Computed values

| compound | space group | functional | remark | result | experiment |
|---|---|---|---|---|---|
| MnNb3S6 | P6322 | r²SCAN | - | maximum phonon frequency 409 cm-1; ⟨ω_ph⟩ 253 cm-1; Debye temperature from the mean phonon frequency 485 K; largest frequency gap in the phonon band structure 67 cm-1; vibrational energy at 0 K 47.0 meV/atom; constant-volume specific heat (Cv, 298 K) 0.414 J/g·K | - |
| LiCuF4 | P2_1/c, No. 14 | r²SCAN | - | maximum phonon frequency 680 cm-1; maximum ω_LO(Γ) 680 cm-1; ⟨ω_ph⟩ 303 cm-1; Debye temperature from the mean phonon frequency 581 K; largest frequency gap in the phonon band structure 81 cm-1; vibrational energy at 0 K 56.4 meV/atom | - |
| nickel digermanide | Cmce, No. 64 | r²SCAN | - | maximum phonon frequency 260 cm-1; ⟨ω_ph⟩ 160 cm-1; Debye temperature from the mean phonon frequency 306 K; largest frequency gap in the phonon band structure 8 cm-1; vibrational energy at 0 K 29.7 meV/atom; constant-volume specific heat (Cv, 298 K) 0.348 J/g·K | - |
| olivine-type lithium cobalt arsenate | - | r²SCAN+U | - | maximum phonon frequency 899 cm-1; maximum ω_LO(Γ) 899 cm-1; ⟨ω_ph⟩ 381 cm-1; Debye temperature from the mean phonon frequency 731 K; largest frequency gap in the phonon band structure 198 cm-1; vibrational energy at 0 K 70.9 meV/atom | - |
| SrGeWO6 | P312, No. 149 | r²SCAN | - | maximum phonon frequency 809 cm-1; ⟨ω_ph⟩ 376 cm-1; Debye temperature from the mean phonon frequency 721 K; largest frequency gap in the phonon band structure 65 cm-1; vibrational energy at 0 K 69.9 meV/atom; constant-volume specific heat (Cv, 298 K) 0.378 J/g·K | - |
| scheelite lutetium niobate | I4_1/a, No. 88 | r²SCAN | - | maximum phonon frequency 827 cm-1; maximum ω_LO(Γ) 826 cm-1; ⟨ω_ph⟩ 361 cm-1; Debye temperature from the mean phonon frequency 693 K; largest frequency gap in the phonon band structure 75 cm-1; vibrational energy at 0 K 67.2 meV/atom | - |
| Ba2ZrTiN4 | P4mm | r²SCAN | - | maximum phonon frequency 821 cm-1; maximum ω_LO(Γ) 820 cm-1; ⟨ω_ph⟩ 308 cm-1; Debye temperature from the mean phonon frequency 591 K; largest frequency gap in the phonon band structure 13 cm-1; vibrational energy at 0 K 57.3 meV/atom | - |
| Y3Al3Cr2O12 | Ia-3d | r²SCAN+U | - | maximum phonon frequency 845 cm-1; ⟨ω_ph⟩ 418 cm-1; Debye temperature from the mean phonon frequency 801 K; largest frequency gap in the phonon band structure 50 cm-1; vibrational energy at 0 K 77.7 meV/atom; constant-volume specific heat (Cv, 298 K) 0.551 J/g·K | - |
| Pd3Te2 | Cmcm, No. 63 | r²SCAN | - | maximum phonon frequency 178 cm-1; ⟨ω_ph⟩ 103 cm-1; Debye temperature from the mean phonon frequency 197 K; largest frequency gap in the phonon band structure 0 cm-1; vibrational energy at 0 K 19.1 meV/atom; constant-volume specific heat (Cv, 298 K) 0.212 J/g·K | - |
| NiAs-type barium monoxide | P6_3/mmc, No. 194 | r²SCAN | - | maximum phonon frequency 432 cm-1; ⟨ω_ph⟩ 175 cm-1; Debye temperature from the mean phonon frequency 336 K; largest frequency gap in the phonon band structure 0 cm-1; vibrational energy at 0 K 32.6 meV/atom; constant-volume specific heat (Cv, 298 K) 0.302 J/g·K | BaO (Fm-3m): Debye temperature 320 K |
| ScNbNi2Sn2 | R3m, No. 160 | r²SCAN | - | maximum phonon frequency 281 cm-1; maximum ω_LO(Γ) 280 cm-1; ⟨ω_ph⟩ 186 cm-1; Debye temperature from the mean phonon frequency 357 K; largest frequency gap in the phonon band structure 0 cm-1; vibrational energy at 0 K 34.6 meV/atom | - |
| Nb3SiC | Cmcm, No. 63 | r²SCAN | - | maximum phonon frequency 688 cm-1; ⟨ω_ph⟩ 302 cm-1; Debye temperature from the mean phonon frequency 580 K; largest frequency gap in the phonon band structure 105 cm-1; vibrational energy at 0 K 56.2 meV/atom; constant-volume specific heat (Cv, 298 K) 0.321 J/g·K | - |
| B1 chromium mononitride | - | r²SCAN | - | maximum phonon frequency 690 cm-1; ⟨ω_ph⟩ 405 cm-1; Debye temperature from the mean phonon frequency 776 K; largest frequency gap in the phonon band structure 0 cm-1; vibrational energy at 0 K 75.3 meV/atom; constant-volume specific heat (Cv, 298 K) 0.548 J/g·K | - |
| GaV3O9 | C2/c, No. 15 | r²SCAN | - | maximum phonon frequency 1054 cm-1; maximum ω_LO(Γ) 1054 cm-1 | - |
| CrVF6 | R-3, No. 148 | r²SCAN+U | - | maximum phonon frequency 671 cm-1; maximum ω_LO(Γ) 671 cm-1; ⟨ω_ph⟩ 323 cm-1; Debye temperature from the mean phonon frequency 620 K; largest frequency gap in the phonon band structure 46 cm-1; vibrational energy at 0 K 60.1 meV/atom | - |
| Eu2FeH6 | Fm-3m | r²SCAN | may be too low, without LO-TO splitting | maximum phonon frequency 1647 cm-1 | - |
| Sr4Hf3SnO12 | P-1, No. 2 | r²SCAN | - | maximum phonon frequency 811 cm-1; ⟨ω_ph⟩ 303 cm-1; Debye temperature from the mean phonon frequency 581 K; largest frequency gap in the phonon band structure 94 cm-1; vibrational energy at 0 K 56.3 meV/atom; constant-volume specific heat (Cv, 298 K) 0.340 J/g·K | - |
| Cd3Te2Se | Cc, No. 9 | r²SCAN+rVV10 | - | maximum phonon frequency 191 cm-1; maximum ω_LO(Γ) 191 cm-1; ⟨ω_ph⟩ 108 cm-1; Debye temperature from the mean phonon frequency 208 K; largest frequency gap in the phonon band structure 9 cm-1; vibrational energy at 0 K 20.1 meV/atom | - |
| Ti5TaO12 | C2/m, No. 12 | r²SCAN+U | has imaginary modes; may be too low, without LO-TO splitting | maximum phonon frequency 841 cm-1 | - |
| RbUO3Cl | P2_1/m, No. 11 | r²SCAN | - | maximum phonon frequency 909 cm-1; maximum ω_LO(Γ) 909 cm-1; ⟨ω_ph⟩ 258 cm-1; Debye temperature from the mean phonon frequency 495 K; largest frequency gap in the phonon band structure 163 cm-1; vibrational energy at 0 K 48.0 meV/atom | - |
| Mg2CoIr5B2 | P4/mbm, No. 127 | r²SCAN | - | maximum phonon frequency 702 cm-1; ⟨ω_ph⟩ 245 cm-1; Debye temperature from the mean phonon frequency 469 K; largest frequency gap in the phonon band structure 67 cm-1; vibrational energy at 0 K 45.5 meV/atom; constant-volume specific heat (Cv, 298 K) 0.198 J/g·K | - |
| Sr3CuIrO6 | C2/c | r²SCAN | - | maximum phonon frequency 630 cm-1; ⟨ω_ph⟩ 289 cm-1; Debye temperature from the mean phonon frequency 554 K; largest frequency gap in the phonon band structure 0 cm-1; vibrational energy at 0 K 53.7 meV/atom; constant-volume specific heat (Cv, 298 K) 0.370 J/g·K | - |
| Ba3Se2S | Immm | r²SCAN+rVV10 | - | maximum phonon frequency 223 cm-1; maximum ω_LO(Γ) 223 cm-1; ⟨ω_ph⟩ 109 cm-1; Debye temperature from the mean phonon frequency 209 K; largest frequency gap in the phonon band structure 0 cm-1; vibrational energy at 0 K 20.3 meV/atom | - |
| La4Co3MnO12 | P-1, No. 2 | r²SCAN+U | - | maximum phonon frequency 643 cm-1; ⟨ω_ph⟩ 310 cm-1; Debye temperature from the mean phonon frequency 595 K; largest frequency gap in the phonon band structure 0 cm-1; vibrational energy at 0 K 57.7 meV/atom; constant-volume specific heat (Cv, 298 K) 0.414 J/g·K | - |
| Ba4NiSbO8 | Cmmm, No. 65 | r²SCAN+U | - | maximum phonon frequency 668 cm-1; ⟨ω_ph⟩ 272 cm-1; Debye temperature from the mean phonon frequency 521 K; largest frequency gap in the phonon band structure 0 cm-1; vibrational energy at 0 K 50.5 meV/atom; constant-volume specific heat (Cv, 298 K) 0.344 J/g·K | - |
| antiperovskite Ca3GeN | - | r²SCAN | - | maximum phonon frequency 424 cm-1; ⟨ω_ph⟩ 198 cm-1; Debye temperature from the mean phonon frequency 379 K; largest frequency gap in the phonon band structure 0 cm-1; vibrational energy at 0 K 36.7 meV/atom; constant-volume specific heat (Cv, 298 K) 0.549 J/g·K | - |
| Ba3Au3O | C2/m, No. 12 | r²SCAN | - | maximum phonon frequency 355 cm-1 | - |
| Ba3Hf2O5S2 | I4/mmm | r²SCAN | - | maximum phonon frequency 750 cm-1; maximum ω_LO(Γ) 750 cm-1; ⟨ω_ph⟩ 239 cm-1; Debye temperature from the mean phonon frequency 459 K; largest frequency gap in the phonon band structure 0 cm-1; vibrational energy at 0 K 44.5 meV/atom | - |
| perovskite CaMoO3 | - | r²SCAN+U | - | maximum phonon frequency 782 cm-1; ⟨ω_ph⟩ 339 cm-1; Debye temperature from the mean phonon frequency 651 K; largest frequency gap in the phonon band structure 50 cm-1; vibrational energy at 0 K 63.1 meV/atom; constant-volume specific heat (Cv, 298 K) 0.533 J/g·K | - |
| Ba2Mn2OSe2F2 | I4/mmm | r²SCAN | - | maximum phonon frequency 417 cm-1; maximum ω_LO(Γ) 416 cm-1; ⟨ω_ph⟩ 167 cm-1; Debye temperature from the mean phonon frequency 321 K; largest frequency gap in the phonon band structure 0 cm-1; vibrational energy at 0 K 31.1 meV/atom | - |
| spinel mercury indium sulfide | - | r²SCAN | - | maximum phonon frequency 351 cm-1; ⟨ω_ph⟩ 179 cm-1; Debye temperature from the mean phonon frequency 343 K; largest frequency gap in the phonon band structure 19 cm-1; vibrational energy at 0 K 33.2 meV/atom; constant-volume specific heat (Cv, 298 K) 0.290 J/g·K | - |
| Zn2Ga2O5 | R3m, No. 160 | r²SCAN | - | maximum phonon frequency 758 cm-1; maximum ω_LO(Γ) 736 cm-1; ⟨ω_ph⟩ 353 cm-1; Debye temperature from the mean phonon frequency 676 K; largest frequency gap in the phonon band structure 34 cm-1; vibrational energy at 0 K 65.6 meV/atom | - |